A15 Nb3Ir, Sc substitutional on Nb, 1-in-24 replacement by DFT (PBEsol) → substitution energy 0.06 eV
FePt3Ga (C2/c), (001) surface, 4.4 Å film by r2SCAN meta-GGA → γ_surf 1.48 J m-2
Mg3BN3 (P63/mmc), Pb substituting for Mg (4-fold site), 1 in 18 by HSE06 hybrid DFT → calculated widest DOS gap near the Fermi level EF 2.323 eV, calculated HOMO-LUMO gap 2.323 eV
Ba2AlSiP (P21/m) by HSE06 hybrid DFT → calculated lowest direct bandgap 0.852 eV
CaScAu4 (P4/mmm) by DFT (PBEsol) → atomic volume 19.1 Å3/atom
Mg2CdHgSe4 (P3m1) by HSE06 hybrid DFT → calculated widest DOS gap near the Fermi level EF 1.417 eV, calculated HOMO-LUMO gap 1.417 eV
SrCa2Al (P4/mmm) by SevenNet-0 (machine-learned potential) → Voigt–Reuss–Hill shear modulus 4.23 GPa, VRH-averaged elastic modulus E 11.66 GPa, stiffness matrix element C11 26.38 GPa, stiffness matrix element C12 11.68 GPa, stiffness matrix element C13 17.24 GPa, stiffness matrix element C33 16.08 GPa
Ga2Al5N7 (C2/m), C substitutional on N (next to 4 Al and 2 Ga), 1-in-21 replacement by SCAN+rVV10 → total magnetic moment per cell 1 μB, largest atomic spin magnetic moment 0.252 μB
chalcopyrite CuBSe2, Ta substitutional on Cu, 1-in-8 replacement by HSE06 hybrid DFT (remark: doubtful: it includes the strain energy of another functional's geometry) → substitution energy 4.10 eV
Mo2As2P (Cm) by r2SCAN meta-GGA → heat of formation -0.38 eV/atom
Sc3Pd2Cu (P-3m1), Hf substituting for Sc (next to 1 Cu and 7 Pd), 1 in 18 by r2SCAN meta-GGA → lattice parameter a 4.634 Å, unit cell dimension c 11.38 Å, average distance from the dopant site to its 8 nearest neighbors 2.788 Å, relative change in volume per atom 0.202 %
(001) Zr8Bi surface (I4/mmm), 4.2-Å-thick slab by r2SCAN+SOC (remark: doubtful: it includes the strain energy of another functional's geometry) → γ_surf 1.41 J m-2
Ta2Ti3Nb4 (Fmmm) by r2SCAN+D3(BJ) (remark: doubtful: the cell and its end members may not have kept one structure) → ΔH_mix relative to Ta5Nb4 (Fmmm) and Ti5Nb4 (Fmmm) 27.88 meV per atom
ScOF (Pnma), P substituting for O, 1 in 16 by HSE06 hybrid DFT → calculated widest DOS gap near the Fermi level EF 2.311 eV, calculated HOMO-LUMO gap 1.786 eV, total magnetic moment per cell 1 μB, largest atomic spin magnetic moment 0.493 μB
La2CoAlO6 (R-3) by DFT (PBEsol) → Debye temperature derived from elastic moduli 441.2 K
(10-10) PdNi5 surface (P-3m1), 6.6-Å-thick slab by HSE06 hybrid DFT (remark: doubtful: the cells may be in different spin or electronic states, so their differences needn't come from the stated change) → workfunction 4.40 eV
(110) RbKAuAs surface (Ama2), 4.9-Å-thick slab by HSE06 hybrid DFT (remark: doubtful: it includes the strain energy of another functional's geometry) → γ_surf 0.39 J m-2
SrPdSb, thin film exposing the (11-20) face, film thickness ~9 Å, plane indexed on the ordered lattice, As replacing the outermost Sb atoms by HSE06 hybrid DFT → workfunction 3.69 eV
(101) Pt4PdAu surface (P4/mmm), 10.8-Å-thick slab by PET-MAD-S 1.6 (machine-learned potential) → γ_surf 1.64 J m-2
Mg4NiAu2 (R-3m), (10-10) surface, 6.4 Å film by r2SCAN+rVV10 → workfunction 3.66 eV
(10-10) CoPt3 surface (R-3m), 7.8-Å-thick slab by r2SCAN meta-GGA → net magnetic moment μ 0.78 μB/atom
TaPt4Zn3 (P4/mmm) by r2SCAN meta-GGA → lattice parameter a 2.848 Å, unit cell dimension c 14.46 Å
YSc2PtGa3Ge2 (Amm2) by r2SCAN meta-GGA → lattice parameter a 4.108 Å, b-axis length 12.01 Å, unit cell dimension c 6.667 Å, mass density 7.356 g cm⁻³, nearest-neighbor distance averaged over all atoms 2.665 Å, shortest interatomic contact 2.566 Å
InAl4P4As (Imm2) by MS1 (remark: doubtful) → effective mass of electrons 0.39 m₀